Computed values

[SevenNet-l3i5 (machine-learned potential)] W3MoS5Te3 in No. 156, neutral molybdenum on the tungsten site (site 2 of 3), pure-element reservoirs, 36-atom supercell (remark: doubtful: it includes the strain energy of another functional's geometry): formation energy = -0.2 eV
[HSEsol] Y3Zn2Ga, (110) film, about 8 Å thick, with Sn for the outermost Ga: work function = 3.9 eV
[MACE-MPA-0 (machine-learned potential)] BiTaO4 in Pnc2, Sn substituting for Bi, 1 in 4: substitution energy = 0.1 eV
[HSE06] AlBP2 in No. 31, (100) facet, 12.1 Å thick: mean distance to the nearest neighbour = 2.051 Å, distance between the film's outermost nuclei = 11.34 Å, shortest distance between two atoms = 1.873 Å
[r²SCAN+rVV10] stibnite Sb2S3 in No. 62, tantalum dopant on an antimony site (5-fold site), site fraction 1/16 (remark: doubtful): substitution energy = -0.2 eV
[HSE06] SrIrBN in No. 129, (100) facet, 5.6 Å thick: calculated band gap = 0.0 eV
[N12] Pt7Sn3 in No. 12, (100) facet, 22.8 Å thick: density of states within about 0.2 eV of the Fermi level = 0.303 states/eV per atom
[rev-vdW-DF2+U] Th2S2SeH2, nanosheet: ionization potential = 7.3 eV
[rMS-RPBEl] PtNi4 in No. 87, (110) facet, 8.0 Å thick: density of states within about 0.2 eV of the Fermi level = 1.154 states/eV per atom, spin polarisation near the Fermi level = -65.91 %, largest spin moment on one atom = 0.998 μB
[r2SCAN] Y3GeTe2 in P-3m1, neutral B interstitial, 24-atom cell: density of states within about 0.4 eV of the Fermi level = 0.351 states/eV per atom
[r²SCAN+rVV10] NbI3Br in No. 12 (remark: doubtful): hole mass (harmonic mean over directions) = 0.730 m_e
[HSE06] Cr2FeGaN in No. 123, neutral iron on the chromium site, pure-element reservoirs, 30-atom supercell (remark: doubtful: it includes the strain energy of another functional's geometry): formation energy = 0.3 eV